FeCrTeO6 (space group P42nm), at 300 K / r²SCAN+U / lattice thermal conductivity along the a axis 24 W/m-K / lattice contribution to the b-axis thermal conductivity 24 W/m-K / phonon thermal conductivity parallel to c 27 W/m-K
BaZr2O5 (space group C2/m), at 300 K / r2SCAN / lattice thermal conductivity along the a axis 1.3 W/m-K / lattice contribution to the b-axis thermal conductivity 2.6 W/m-K / phonon thermal conductivity parallel to c 1.7 W/m-K
BaPt2P3 (space group P21/c), at 300 K / r2SCAN / phononic part of the thermal conductivity 2.6 W/m-K / κ_lat without phonon-isotope scattering 2.6 W/m-K / κ_ph with boundary scattering for 100 nm grains 1.8 W/m-K / lattice component of thermal diffusivity 1.6 mm²/s / isochoric heat capacity per unit volume 1.62 MJ/(m³ K) / specific-heat-weighted anharmonic phonon linewidth in percent of frequency 1.5
SrAlGeF (space group P4/nmm, tetragonal), absolute temperature 600 K / r2SCAN (remark: metallic, and in good metals electrons carry most of the heat; the lattice part leaves out scattering by electrons, so may be too high) / lattice thermal conductivity along the a axis 3.8 W/m-K / lattice contribution to the b-axis thermal conductivity 3.8 W/m-K / phonon thermal conductivity parallel to c 1.6 W/m-K